Compound  Symmetry  Functional  Energy of formation [eV per atom]
Ga4TeSeS2  Pm  r2SCAN+D3(BJ)  -0.7
Zr4CoAg  P4/mcc  PBEsol  -0.2